Relaxed structures from a DFT study of a Si dangling bond (backed by two Si and one O) near the interface of HfSiO4 on Si(001)

They can include metastable forms and reference structures, such as a clean host or a free molecule. Learned potentials proposed many of the starting structures, and made any amorphous part.

A reaction's end (H6Hf19O89Si123), relaxed in r2SCAN:
237
Lattice="10.8885 0 0 0 10.8885 0 -1.2979 0.0441 32.6726" pbc="T T T"
O 3.602 6.837 0.089
O 9.299 1.477 0.154
O 1.255 3.997 0.298
Si 4.845 5.797 0.417
Si 5.631 10.276 0.444
Si 8.141 2.545 0.615
Si 0.253 5.298 0.566
Si 7.452 8.69 0.63
Si 10.39 0.382 0.7
Si 2.559 7.956 0.718
Si 2.359 2.918 0.94
Si 6.507 1.282 1.751
Si 9.332 4.212 1.774
Si 6.468 6.902 1.787
Si 3.851 9.558 1.857
Si 9.211 9.611 1.891
Si 3.924 4.225 1.985
Si 1.053 1.419 2.113
Si 1.133 6.804 2.115
Si 7.892 5.524 3.111
Si 5.242 2.712 3.187
Si 2.491 0.006 3.27
Si 7.87 0.066 3.28
Si 10.586 2.872 3.328
Si 5.136 8.175 3.28
Si 10.568 8.228 3.259
Si 2.526 5.477 3.428
Si 6.592 4.117 4.536
Si 3.833 1.411 4.596
Si 9.231 1.45 4.629
Si 9.204 6.849 4.583
Si 1.097 9.554 4.613
Si 6.515 9.561 4.62
Si 1.097 4.131 4.708
Si 3.846 6.87 4.729
Si 10.625 0.063 5.946
Si 5.166 0.045 5.976
Si 2.463 2.734 5.999
Si 7.898 2.795 5.988
Si 5.232 5.455 5.967
Si 10.589 5.517 5.979
Si 2.44 8.224 6.021
Si 7.873 8.198 5.977
Si 6.532 1.413 7.322
Si 3.837 4.117 7.319
Si 1.067 6.856 7.344
Si 9.262 9.574 7.299
Si 1.091 1.384 7.358
Si 9.26 4.14 7.359
Si 6.546 6.826 7.366
Si 3.808 9.588 7.366
Si 2.445 0.039 8.736
Si 7.895 0.034 8.659
Si -0.269 2.762 8.707
Si 5.183 2.765 8.686
Si 2.453 5.482 8.659
Si 7.904 5.48 8.738
Si -0.283 8.223 8.684
Si 5.165 8.197 8.71
Si 9.228 1.387 10.041
Si 1.119 4.129 10.043
Si 3.837 1.418 10.051
Si 6.522 4.109 10.08
Si 3.782 6.831 10.057
Si 9.266 6.869 10.064
Si 1.075 9.543 10.073
Si 6.554 9.565 10.051
Si -0.309 0.018 11.39
Si 5.194 0.049 11.398
Si 7.859 2.713 11.431
Si 2.504 2.793 11.402
Si -0.243 5.502 11.386
Si 5.148 5.482 11.42
Si 2.429 8.177 11.444
Si 7.896 8.203 11.437
Si 1.113 1.388 12.641
Si 9.257 4.125 12.673
Si 3.839 9.566 12.73
Si 3.84 4.131 12.842
Si 1.078 6.815 12.838
Si 6.503 6.839 12.776
Si 9.241 9.568 12.814
Si 6.497 1.365 12.859
Si -0.222 2.762 13.937
Si 2.447 0.047 14.014
Si 7.859 5.405 14.052
Si 5.174 8.251 14.149
Si 2.474 5.48 14.215
Si -0.315 8.181 14.177
Si 7.857 10.872 14.221
Si 5.159 2.751 14.254
Si 9.327 1.456 15.302
Si 1.062 4.037 15.429
Si 9.094 6.825 15.439
Si 1.158 9.57 15.413
Si 3.674 1.381 15.516
Si 6.61 4.078 15.587
Si 3.862 6.874 15.556
Si 6.53 9.498 15.69
Si -0.124 0.199 16.617
Si -0.495 5.301 16.589
Si 5.628 5.879 16.72
Si 8.364 2.968 16.804
Si 2.739 8.523 16.828
Si 4.902 10.782 16.827
Si 2.02 2.445 16.899
Si 7.326 7.545 16.888
O 9.365 4.205 17.259
O 0.903 1.277 17.39
O 3.856 9.631 17.523
H 9.978 10.336 17.625
O 0.331 6.184 17.669
O 5.362 0.805 18.114
O 8.206 2.034 18.102
H 5.256 5.527 18.112
O 2.072 8.204 18.288
O 2.387 2.978 18.381
O 7.627 7.532 18.5
Hf 0.576 7.158 19.317
O 3.143 0.622 19.613
Si 4.776 0.979 19.607
O -0.321 0.433 19.834
O 9.902 8.55 19.766
Hf 3.19 9.396 19.902
Hf 8.83 1.704 19.961
Hf 1.507 2.073 19.976
O 9.807 5.868 19.998
O -0.121 3.242 20.139
O 4.153 7.711 20.076
O 5.081 2.429 20.222
O 4.32 5.024 20.236
O 7.5 0.368 20.3
O 1.939 6.237 20.322
O 1.259 9.195 20.344
O 8.318 3.621 20.448
Hf 8.233 7.27 20.364
Si -0.241 9.825 20.506
O 5.191 10.517 20.474
Si 9.71 4.372 20.715
Si 3.512 6.352 20.726
Si 4.227 3.599 20.995
O 2.688 3.146 21.093
O 7.584 8.966 21.269
Si 6.612 10.342 21.443
O 7.032 6.2 21.642
O 1.377 0.917 21.883
O 9.335 1.634 22.102
O 3.158 9.728 22.052
O -0.64 9.88 22.067
O 9.962 4.715 22.289
O 3.621 6.551 22.306
O 9.284 7.338 22.336
O 4.892 3.856 22.484
O 5.725 9.223 22.609
Si 2.657 0.264 22.711
O 6.909 0.55 22.653
O 3.825 1.323 22.897
Si 8.023 1.643 23.121
Si 9.65 6.015 23.216
Hf 7.333 7.971 23.189
Hf -0.186 0.363 23.316
Hf 6.548 5.001 23.311
Hf 4.129 8.161 23.333
O 7.365 3.098 23.355
O 5.727 6.937 23.899
O 8.235 5.88 24.041
O 2.081 7.954 24.027
O 1.852 10.873 24.105
Hf 4.515 2.674 24.181
O 0.021 6.177 24.189
O 8.905 0.95 24.343
O 7.833 9.103 24.651
Si 1.337 6.779 24.884
O -0.224 9.966 24.942
O 5.67 1.339 24.988
O 5.575 4.365 25.122
O 2.41 5.599 25.194
O 3.97 9.177 25.178
O 2.976 3.06 25.349
Hf 1.745 9.392 25.726
Hf 8.873 10.261 25.793
Si 2.48 4.343 26.22
O 0.984 7.637 26.213
Si 5.925 1.107 26.543
Si 4.545 9.276 26.697
O 7.446 0.628 26.867
O -1.039 1.09 26.903
O 1.056 4.235 26.973
O 5.028 10.768 27.036
O 5.695 8.205 27.09
Hf 5.667 4.448 27.16
O 5.732 2.509 27.295
O 1.185 10.526 27.262
O 3.576 4.601 27.424
O 8.991 9.1 27.391
O 7.535 4.964 27.615
O 3.196 9.069 27.552
Si 0.207 0.723 27.806
O 1.136 1.968 28.348
O 9.393 3.274 28.481
Hf 8.393 1.124 28.616
O 5.135 6.154 28.62
Si 5.808 7.634 28.632
Hf 0.487 4.036 28.823
Si 8.575 4.673 28.811
Si 8.466 8.88 28.894
O 7.388 7.659 29.029
O 3.521 0.761 29.052
O -0.961 5.62 29.052
O -0.617 0.321 29.186
O 7.834 10.273 29.406
Si 2.322 1.669 29.526
O 5.26 3.809 29.526
O 4.937 8.545 29.63
Hf 3.652 5.005 29.673
O 1.563 5.664 29.675
Hf 3.364 9.716 29.668
O 7.186 2.048 29.801
O 2.496 3.265 29.81
O -1.097 8.513 29.835
O 1.609 8.763 29.94
O 7.728 4.554 30.201
Si 6.571 3.405 30.387
Hf 0.147 6.979 30.4
O 1.519 0.742 30.619
O -0.159 2.977 30.685
Hf 0.184 10.085 30.721
H 0.278 2.134 30.911
H -0.214 3.485 31.541
O 3.951 5.375 31.578
O 3.824 10.264 31.576
O -0.923 6.036 31.763
O 6.183 3.251 31.946
H 6.586 8.332 31.936
O 0.382 8.415 32.062
O -0.984 10.828 32.069
H 1.719 2.305 32.457

A reaction's end (H6Hf19O89Si123), relaxed in r2SCAN:
237
Lattice="10.8885 0 0 0 10.8885 0 -1.2979 0.0441 32.6726" pbc="T T T"
O 9.275 1.447 0.144
O 1.263 3.907 0.121
O 3.607 6.836 0.062
Si 4.827 5.781 0.436
Si 5.617 10.244 0.436
Si 0.298 5.2 0.469
Si 8.15 2.533 0.649
Si 7.441 8.668 0.622
Si 10.378 0.371 0.705
Si 2.554 7.935 0.716
Si 2.334 2.911 0.886
Si 6.486 1.263 1.736
Si 9.367 4.193 1.769
Si 6.465 6.883 1.786
Si 3.84 9.541 1.855
Si 9.202 9.59 1.88
Si 3.866 4.226 1.988
Si 1.04 1.426 2.097
Si 1.117 6.74 2.063
Si 7.904 5.505 3.096
Si 5.215 2.708 3.16
Si 10.569 8.189 3.222
Si 2.478 0.005 3.251
Si 7.861 0.056 3.267
Si 10.591 2.864 3.336
Si 5.133 8.164 3.278
Si 2.51 5.484 3.436
Si 6.583 4.1 4.512
Si 3.825 1.403 4.583
Si 9.224 1.438 4.62
Si 9.203 6.836 4.572
Si 1.091 9.534 4.584
Si 6.512 9.554 4.613
Si 1.095 4.125 4.715
Si 3.839 6.869 4.73
Si 10.62 0.044 5.927
Si 5.158 0.039 5.965
Si 2.462 2.724 5.995
Si 7.887 2.785 5.976
Si 5.231 5.444 5.952
Si 10.581 5.509 5.978
Si 2.432 8.223 6.015
Si 7.871 8.189 5.966
Si 1.084 1.371 7.345
Si 6.525 1.406 7.314
Si 3.836 4.109 7.312
Si 1.062 6.852 7.338
Si 9.258 9.566 7.29
Si 9.249 4.131 7.351
Si 6.542 6.817 7.354
Si 3.801 9.585 7.36
Si 7.89 0.028 8.65
Si 2.439 0.035 8.731
Si -0.276 2.752 8.695
Si 5.18 2.76 8.681
Si 2.451 5.477 8.65
Si 7.898 5.474 8.732
Si -0.287 8.218 8.679
Si 5.161 8.191 8.699
Si 3.831 1.415 10.046
Si 9.222 1.381 10.034
Si 1.114 4.123 10.032
Si 6.55 9.56 10.042
Si 6.517 4.105 10.076
Si 3.778 6.827 10.05
Si 9.26 6.864 10.058
Si 1.07 9.54 10.068
Si -0.314 0.015 11.386
Si 5.19 0.045 11.392
Si 7.855 2.71 11.427
Si 2.499 2.791 11.397
Si -0.247 5.497 11.379
Si 5.144 5.48 11.415
Si 2.425 8.175 11.438
Si 7.892 8.2 11.431
Si 1.108 1.387 12.637
Si 9.253 4.124 12.669
Si 3.835 9.565 12.725
Si 3.834 4.131 12.838
Si 1.073 6.813 12.833
Si 6.498 6.839 12.772
Si 9.236 9.567 12.81
Si 6.493 1.363 12.854
Si -0.226 2.763 13.934
Si 2.443 0.047 14.01
Si 7.856 5.406 14.048
Si 5.171 8.252 14.147
Si 5.155 2.751 14.248
Si 2.47 5.481 14.213
Si -0.319 8.181 14.174
Si 7.853 10.872 14.219
Si 9.323 1.456 15.301
Si 1.057 4.04 15.426
Si 9.089 6.827 15.438
Si 1.154 9.572 15.411
Si 3.668 1.384 15.513
Si 6.606 4.08 15.582
Si 3.859 6.876 15.555
Si 6.524 9.5 15.691
Si -0.126 0.202 16.617
Si -0.5 5.303 16.588
Si 5.625 5.88 16.72
Si 8.359 2.971 16.799
Si 2.737 8.527 16.827
Si 4.897 10.79 16.828
Si 2.015 2.45 16.896
Si 7.321 7.548 16.89
O 9.361 4.206 17.26
O 0.9 1.281 17.392
O 3.85 9.639 17.532
H 9.979 10.34 17.628
O 0.323 6.185 17.674
O 5.353 0.819 18.114
O 8.199 2.04 18.1
H 5.254 5.528 18.112
O 2.072 8.206 18.29
O 2.38 2.988 18.379
O 7.622 7.539 18.505
Hf 0.571 7.167 19.315
O 3.138 0.637 19.619
Si 4.77 0.993 19.608
O -0.327 0.447 19.84
O 9.899 8.56 19.773
Hf 3.184 9.409 19.89
Hf 8.823 1.717 19.957
Hf 1.502 2.089 19.973
O 9.8 5.88 20.004
O -0.131 3.253 20.141
O 4.142 7.726 20.1
O 5.078 2.44 20.231
O 4.314 5.038 20.242
O 7.494 0.379 20.3
O 1.929 6.246 20.328
O 1.256 9.213 20.342
O 8.307 3.633 20.445
Hf 8.232 7.284 20.365
Si -0.244 9.839 20.509
O 5.186 10.528 20.471
Si 9.699 4.382 20.715
Si 3.5 6.36 20.736
Si 4.224 3.612 21.001
O 2.685 3.158 21.094
O 7.587 8.981 21.274
Si 6.606 10.353 21.439
O 7.033 6.218 21.654
O 1.371 0.94 21.889
O 9.318 1.653 22.108
O 3.153 9.748 22.053
O -0.642 9.897 22.071
O 9.941 4.72 22.29
O 3.605 6.55 22.318
O 9.283 7.352 22.351
O 4.891 3.876 22.49
O 5.721 9.232 22.603
Si 2.65 0.283 22.715
O 6.896 0.558 22.652
O 3.826 1.333 22.914
Si 8.003 1.657 23.122
Si 9.648 6.021 23.22
Hf 7.33 7.993 23.195
Hf -0.198 0.387 23.315
Hf 6.539 5.033 23.32
Hf 4.113 8.178 23.315
O 7.316 3.098 23.365
O 5.722 6.952 23.897
O 2.057 7.983 24.006
O 8.236 5.886 24.053
O 1.837 10.89 24.106
Hf 4.575 2.667 24.178
O 0.035 6.158 24.179
O 8.886 0.98 24.352
O 7.817 9.126 24.667
Si 1.338 6.797 24.867
O 5.685 1.305 25.01
O -0.251 10.003 24.95
O 5.615 4.37 25.161
O 2.452 5.654 25.187
O 3.955 9.186 25.155
O 3.014 3.097 25.308
Hf 1.725 9.408 25.719
Hf 8.847 10.303 25.796
Si 2.539 4.377 26.182
O 0.959 7.649 26.193
Si 5.901 1.085 26.573
Si 4.518 9.248 26.677
O 7.43 0.655 26.922
O 9.81 1.155 26.939
O 1.074 4.265 26.895
O 5.65 8.153 27.055
O 5.044 10.715 27.052
Hf 5.715 4.409 27.197
O 1.152 10.558 27.241
O 5.631 2.476 27.317
O 3.594 4.592 27.425
O 8.974 9.156 27.407
O 3.152 9.071 27.513
O 7.639 4.723 27.684
Si 0.178 0.743 27.81
O 1.12 1.983 28.345
O 5.184 6.122 28.624
Si 5.791 7.629 28.608
Hf 8.384 1.096 28.677
Hf 0.612 4.082 28.739
O 9.578 3.219 28.84
Si 8.667 4.619 28.929
Si 8.455 8.88 28.903
O 3.51 0.769 28.988
O -0.9 5.626 29.008
O 7.372 7.664 28.994
O -0.622 0.306 29.188
Si 2.316 1.665 29.502
O 7.821 10.259 29.462
O 5.288 3.813 29.561
O 1.629 5.692 29.628
O 4.892 8.534 29.58
Hf 3.689 5.012 29.698
Hf 3.322 9.724 29.651
O 7.207 2.092 29.831
O 2.423 3.28 29.796
O -1.111 8.495 29.833
O 1.583 8.733 29.905
O 7.761 4.6 30.278
Si 6.602 3.447 30.442
Hf 0.186 6.985 30.377
O 1.564 0.641 30.549
Hf 0.153 10.058 30.721
H 4.43 1.628 31.041
H 4.117 2.082 31.538
O 3.954 5.356 31.593
O 3.805 10.198 31.561
O -0.896 6.039 31.714
H 6.571 8.305 31.927
H 1.768 1.445 31.991
O 6.236 3.321 32
O 0.391 8.413 32.051
O -0.983 10.823 32.072
O 2.054 2.192 32.545

A reaction's end (H6Hf19O89Si123), relaxed in r2SCAN:
237
Lattice="10.8885 0 0 0 10.8885 0 -1.2979 0.0441 32.6726" pbc="T T T"
O 9.226 1.404 0.129
O 1.108 3.934 0.092
O 3.574 6.776 0.081
Si 0.185 5.243 0.45
Si 4.807 5.73 0.42
Si 5.66 10.165 0.468
Si 8.08 2.469 0.618
Si 7.44 8.568 0.632
Si 10.329 0.322 0.69
Si 2.174 2.851 0.723
Si 2.529 7.887 0.719
Si 9.28 4.167 1.726
Si 6.475 1.189 1.771
Si 3.809 4.082 1.847
Si 6.42 6.821 1.804
Si 3.825 9.495 1.836
Si 9.176 9.537 1.881
Si 0.993 1.387 2.068
Si 1.076 6.706 2.061
Si 5.162 2.646 3.13
Si 7.855 5.454 3.102
Si 10.542 8.151 3.229
Si 2.449 10.86 3.218
Si 10.536 2.831 3.293
Si 5.103 8.123 3.276
Si 7.85 10.881 3.285
Si 2.487 5.381 3.352
Si 6.528 4.049 4.495
Si 3.785 1.356 4.57
Si 9.202 1.401 4.61
Si 9.169 6.792 4.565
Si 1.066 9.502 4.569
Si 6.48 9.505 4.618
Si 1.057 4.08 4.675
Si 3.795 6.788 4.678
Si 10.6 0.012 5.918
Si 5.192 5.402 5.936
Si 2.422 2.687 5.973
Si 7.849 2.742 5.956
Si 10.559 5.468 5.957
Si 7.845 8.145 5.964
Si 2.406 8.165 5.978
Si 5.127 10.888 5.956
Si 1.059 1.336 7.337
Si 6.494 1.369 7.304
Si 3.798 4.072 7.296
Si 9.219 4.093 7.328
Si 1.033 6.816 7.32
Si 6.509 6.775 7.342
Si 3.771 9.533 7.335
Si 9.233 9.532 7.278
Si 2.424 5.447 8.638
Si 7.867 10.885 8.639
Si -0.303 2.722 8.681
Si 5.151 2.729 8.668
Si 7.875 5.439 8.716
Si -0.309 8.187 8.666
Si 5.136 8.157 8.687
Si 2.417 10.883 8.713
Si 3.807 1.381 10.032
Si 9.199 1.354 10.024
Si 1.087 4.096 10.02
Si 3.754 6.798 10.04
Si 9.236 6.834 10.044
Si 6.526 9.53 10.031
Si 6.492 4.075 10.063
Si 1.047 9.511 10.057
Si 5.172 0.021 11.382
Si 7.835 2.687 11.416
Si 2.478 2.766 11.383
Si -0.267 5.474 11.37
Si 5.128 5.458 11.405
Si 2.406 8.152 11.428
Si 7.873 8.176 11.421
Si -0.331 10.882 11.376
Si 1.088 1.369 12.631
Si 9.232 4.104 12.661
Si 3.816 9.545 12.717
Si 6.475 1.343 12.844
Si 3.817 4.111 12.826
Si 1.056 6.793 12.824
Si 6.481 6.819 12.765
Si 9.219 9.547 12.8
Si -0.242 2.749 13.93
Si 2.43 0.034 14.003
Si 7.844 5.394 14.044
Si 5.157 8.238 14.141
Si 5.144 2.74 14.239
Si 2.459 5.469 14.204
Si -0.331 8.166 14.165
Si 7.839 10.857 14.21
Si 9.305 1.444 15.296
Si 1.043 4.035 15.418
Si 9.078 6.819 15.435
Si 1.14 9.559 15.402
Si 3.658 1.376 15.503
Si 6.594 4.071 15.579
Si 3.847 6.868 15.554
Si 6.511 9.49 15.684
Si -0.139 0.191 16.607
Si -0.503 5.306 16.59
Si 5.617 5.874 16.718
Si 8.352 2.968 16.798
Si 2.73 8.53 16.825
Si 4.892 10.793 16.824
Si 2.004 2.443 16.883
Si 7.314 7.545 16.893
O 9.356 4.204 17.251
O 0.894 1.271 17.364
O 3.842 9.645 17.525
H 9.976 10.336 17.631
O 0.317 6.186 17.68
O 5.356 0.822 18.107
O 8.201 2.049 18.107
H 5.242 5.517 18.108
O 2.064 8.219 18.288
O 2.366 2.988 18.363
O 7.626 7.552 18.505
Hf 0.575 7.18 19.318
O 3.152 0.661 19.62
Si 4.785 1.016 19.605
O -0.311 0.473 19.844
O 9.912 8.586 19.778
Hf 3.191 9.435 19.893
Hf 8.84 1.744 19.963
Hf 1.517 2.119 19.987
O 9.805 5.908 20.014
O 4.153 7.753 20.087
O 5.093 2.469 20.216
O -0.114 3.287 20.154
O 4.333 5.068 20.244
O 7.511 0.412 20.31
O 1.942 6.272 20.332
O 1.27 9.235 20.348
Hf 8.237 7.317 20.373
O 8.322 3.658 20.454
Si -0.229 9.864 20.515
O 5.205 10.561 20.479
Si 9.711 4.411 20.729
Si 3.516 6.39 20.736
Si 4.249 3.64 21.001
O 2.708 3.191 21.09
O 7.603 9.017 21.283
Si 6.624 10.391 21.453
O 7.043 6.253 21.658
O 1.397 0.973 21.89
O 9.344 1.688 22.112
O 3.173 9.78 22.052
O -0.619 9.932 22.08
O 9.955 4.757 22.303
O 3.633 6.59 22.316
O 9.295 7.389 22.35
O 4.918 3.901 22.488
O 5.743 9.278 22.619
Si 2.68 0.318 22.714
O 6.929 0.597 22.663
O 3.858 1.367 22.908
Si 8.033 1.699 23.133
Si 9.661 6.064 23.227
Hf 7.359 8.043 23.215
Hf -0.169 0.427 23.319
Hf 6.555 5.073 23.325
Hf 4.136 8.216 23.324
O 7.342 3.138 23.374
O 5.746 6.999 23.909
O 2.091 8.018 24.024
O 1.868 0.042 24.105
O 8.25 5.933 24.06
Hf 4.61 2.692 24.186
O 0.041 6.223 24.188
O 8.928 1.037 24.364
O 7.871 9.191 24.667
Si 1.349 6.845 24.884
O 5.709 1.319 25.016
O -0.212 10.057 24.966
O 5.638 4.408 25.158
O 2.428 5.673 25.203
O 3.988 9.242 25.156
O 3.044 3.129 25.303
Hf 1.745 9.469 25.729
Hf 8.892 10.368 25.821
Si 2.539 4.392 26.188
O 0.978 7.708 26.205
Si 5.937 1.123 26.582
Si 4.565 9.282 26.671
O 7.488 0.754 26.919
O 1.088 4.224 26.915
O -0.984 1.183 27.004
O 5.666 8.161 27.056
O 5.131 10.723 27.073
Hf 5.716 4.439 27.198
O 5.599 2.512 27.299
O 1.226 10.616 27.268
O 3.604 4.657 27.413
O 8.963 9.196 27.412
O 3.193 9.104 27.508
O 7.634 4.703 27.743
Si 0.274 0.792 27.909
O 1.167 1.999 28.557
O 5.219 6.144 28.626
Si 5.795 7.663 28.621
Hf 8.446 1.124 28.689
Hf 0.631 4.053 28.767
O 9.571 3.197 28.909
Si 8.458 8.919 28.914
O 3.512 0.784 28.973
Si 8.658 4.594 28.991
O 7.369 7.708 29.017
O -0.92 5.605 29.052
O -0.588 0.288 29.23
O 7.832 10.297 29.473
O 5.228 3.825 29.562
O 1.615 5.749 29.605
O 4.856 8.545 29.58
Hf 3.279 9.757 29.568
Hf 3.661 5.115 29.66
Si 2.496 1.725 29.793
O 7.166 2.097 29.759
O 2.427 3.413 29.803
O -1.109 8.506 29.824
O 1.587 8.713 29.905
O 7.727 4.565 30.339
Si 6.552 3.422 30.404
Hf 0.146 6.995 30.368
O 1.644 0.524 30.595
Hf 0.191 10.066 30.755
O 3.559 1.875 31.307
H 4.339 2.454 31.321
H 3.844 0.888 31.466
O 3.976 5.38 31.574
O 3.965 10.34 31.55
O -0.993 6.1 31.716
O 6.073 3.14 31.931
H 6.563 8.219 31.932
O 0.394 8.39 32.058
O -1.037 10.775 32.068
H 1.421 2.167 32.245

A reaction's end (H6Hf19O89Si123), relaxed in r2SCAN:
237
Lattice="10.8885 0 0 0 10.8885 0 -1.2979 0.0441 32.6726" pbc="T T T"
O 9.296 1.468 0.137
O 3.606 6.839 0.072
O 1.3 3.99 0.257
Si 4.832 5.791 0.438
Si 5.637 10.278 0.438
Si 0.291 5.259 0.518
Si 8.144 2.53 0.63
Si 7.457 8.691 0.623
Si 10.401 0.384 0.681
Si 2.56 7.952 0.718
Si 2.373 2.944 0.927
Si 6.508 1.274 1.762
Si 9.355 4.205 1.752
Si 6.477 6.899 1.779
Si 3.858 9.555 1.848
Si 9.222 9.612 1.878
Si 3.909 4.245 2.027
Si 1.071 1.426 2.078
Si 1.128 6.784 2.094
Si 7.909 5.517 3.094
Si 5.245 2.718 3.191
Si 10.577 8.222 3.242
Si 2.496 0.01 3.251
Si 7.882 0.061 3.279
Si 10.602 2.868 3.309
Si 5.143 8.174 3.273
Si 2.516 5.499 3.448
Si 6.606 4.118 4.53
Si 3.836 1.409 4.589
Si 9.246 1.451 4.619
Si 9.211 6.848 4.572
Si 1.107 9.554 4.598
Si 6.523 9.558 4.615
Si 1.098 4.128 4.707
Si 3.855 6.881 4.734
Si 10.634 0.06 5.936
Si 5.172 0.045 5.968
Si 2.468 2.733 5.994
Si 7.911 2.796 5.981
Si 5.242 5.456 5.961
Si 10.591 5.517 5.975
Si 2.446 8.234 6.02
Si 7.88 8.195 5.97
Si 6.54 1.414 7.312
Si 3.843 4.117 7.312
Si 1.073 6.858 7.336
Si 9.269 9.574 7.291
Si 1.096 1.383 7.353
Si 9.265 4.141 7.357
Si 6.553 6.826 7.362
Si 3.814 9.593 7.366
Si 2.451 0.042 8.735
Si 7.901 0.034 8.651
Si -0.263 2.762 8.703
Si 5.19 2.766 8.678
Si 2.46 5.483 8.651
Si 7.909 5.48 8.736
Si -0.277 8.223 8.679
Si 5.171 8.199 8.706
Si 3.844 1.421 10.047
Si 9.232 1.387 10.036
Si 1.126 4.131 10.037
Si 6.56 9.566 10.046
Si 6.526 4.109 10.077
Si 3.787 6.833 10.053
Si 9.271 6.87 10.06
Si 1.08 9.544 10.069
Si -0.305 0.019 11.386
Si 5.199 0.05 11.394
Si 7.863 2.713 11.428
Si 2.51 2.796 11.399
Si -0.238 5.503 11.382
Si 5.152 5.483 11.416
Si 2.433 8.179 11.44
Si 7.901 8.204 11.433
Si 1.117 1.39 12.637
Si 9.261 4.127 12.669
Si 3.844 9.569 12.726
Si 3.843 4.134 12.84
Si 1.082 6.817 12.835
Si 6.506 6.842 12.772
Si 9.245 9.57 12.811
Si 6.501 1.367 12.856
Si -0.218 2.764 13.933
Si 2.45 0.049 14.011
Si 7.862 5.407 14.047
Si 5.178 8.253 14.147
Si 2.477 5.482 14.213
Si -0.311 8.183 14.175
Si 7.86 10.874 14.219
Si 5.162 2.752 14.251
Si 9.331 1.458 15.3
Si 1.064 4.04 15.426
Si 9.095 6.828 15.436
Si 1.161 9.573 15.411
Si 3.674 1.384 15.515
Si 6.613 4.08 15.582
Si 3.865 6.877 15.554
Si 6.531 9.501 15.69
Si -0.121 0.202 16.616
Si -0.495 5.303 16.585
Si 5.631 5.88 16.718
Si 8.365 2.97 16.8
Si 2.742 8.525 16.828
Si 4.901 10.786 16.827
Si 2.021 2.449 16.899
Si 7.326 7.548 16.886
O 9.367 4.205 17.259
O 0.904 1.28 17.394
O 3.856 9.634 17.529
H 9.982 10.338 17.624
O 0.328 6.186 17.668
O 5.356 0.813 18.115
O 8.204 2.036 18.098
H 5.26 5.53 18.111
O 2.075 8.204 18.289
O 2.383 2.985 18.381
O 7.624 7.535 18.5
Hf 0.571 7.163 19.313
O 3.136 0.628 19.614
Si 4.769 0.986 19.606
O -0.328 0.439 19.835
O 9.896 8.554 19.767
Hf 3.184 9.402 19.896
Hf 8.822 1.708 19.958
Hf 1.499 2.078 19.972
O 9.801 5.873 19.997
O -0.129 3.246 20.138
O 4.141 7.717 20.101
O 5.074 2.434 20.226
O 4.31 5.031 20.239
O 7.491 0.372 20.297
O 1.926 6.238 20.323
O 1.254 9.203 20.34
O 8.309 3.625 20.443
Hf 8.23 7.275 20.362
Si -0.246 9.831 20.506
O 5.182 10.521 20.471
Si 9.701 4.376 20.712
Si 3.496 6.352 20.735
Si 4.219 3.604 20.995
O 2.68 3.15 21.093
O 7.577 8.97 21.267
Si 6.603 10.345 21.439
O 7.029 6.203 21.645
O 1.366 0.926 21.887
O 9.322 1.639 22.103
O 3.148 9.738 22.054
O -0.647 9.884 22.067
O 9.947 4.717 22.287
O 3.596 6.54 22.317
O 9.277 7.343 22.341
O 4.885 3.866 22.485
O 6.897 0.552 22.649
O 5.714 9.225 22.605
Si 2.644 0.272 22.716
O 3.815 1.329 22.906
Si 8.008 1.647 23.119
Si 9.642 6.016 23.216
Hf 7.321 7.978 23.186
Hf -0.199 0.371 23.315
Hf 6.542 5.012 23.312
Hf 4.108 8.165 23.32
O 7.346 3.1 23.352
O 5.715 6.939 23.889
O 8.23 5.881 24.046
O 2.049 7.973 24.009
O 1.839 10.883 24.112
Hf 4.524 2.679 24.174
O 0.019 6.161 24.185
O 8.888 0.957 24.345
O 7.816 9.104 24.655
Si 1.328 6.79 24.87
O -0.244 9.979 24.944
O 5.679 1.345 24.977
O 5.587 4.368 25.143
O 2.427 5.632 25.188
O 3.945 9.152 25.167
O 2.975 3.081 25.331
Hf 1.724 9.398 25.732
Hf 8.853 10.269 25.791
Si 2.504 4.369 26.199
O 0.966 7.637 26.204
Si 5.907 1.096 26.532
Si 4.514 9.257 26.687
O 7.423 0.623 26.875
O 9.808 1.112 26.923
O 1.056 4.269 26.938
O 5.026 10.741 26.994
O 5.643 8.169 27.088
Hf 5.686 4.424 27.178
O 5.688 2.489 27.295
O 1.119 10.507 27.278
O 3.579 4.593 27.425
O 8.957 9.117 27.401
O 3.151 9.103 27.532
O 7.582 4.826 27.673
Si 0.164 0.724 27.821
O 1.129 1.968 28.313
Hf 8.353 1.079 28.638
Si 5.763 7.641 28.645
O 9.481 3.218 28.693
O 5.138 6.138 28.65
Hf 0.556 4.04 28.773
Si 8.614 4.628 28.897
Si 8.44 8.859 28.901
O 3.615 0.811 28.98
O -0.93 5.596 29.043
O 7.349 7.652 29.025
O -0.654 0.343 29.207
Si 2.35 1.631 29.446
O 7.805 10.243 29.438
O 5.258 3.793 29.541
O 4.869 8.558 29.609
Hf 3.665 5.003 29.685
O 1.595 5.639 29.654
Hf 3.3 9.768 29.672
O 7.18 2.049 29.814
O 2.458 3.233 29.8
O -1.114 8.485 29.824
O 1.59 8.671 29.933
O 7.734 4.543 30.267
O 1.637 0.489 30.385
Si 6.563 3.396 30.418
Hf 0.183 6.979 30.387
H -0.348 2.796 30.555
Hf 0.163 10.045 30.7
H 0.28 2.948 30.94
O 3.92 5.312 31.602
O 3.852 10.277 31.563
O -0.903 6.047 31.739
H 6.588 8.33 31.928
O 6.149 3.225 31.965
O -0.972 10.837 32.046
O 0.377 8.419 32.067
H 2.754 2.666 32.175
O 1.942 2.213 32.426
